Formula, Case, Method, Remark, Net spin on all the Hf atoms [electrons], Net spin on all the O atoms [electrons], Net spin on all the Ti atoms [electrons]
ferroelectric orthorhombic HfO2, "Ti–vacancy defect pair (Ti_{Hf}–V_{O}), -2 charge state, total spin 1, O site with 4 bonds to Hf averaging 2.18 Å, approximate point group C1", DD-PBE0 on HSE06 geometries, the electron may be partly the host's own, 0.13, 0.25, 1.62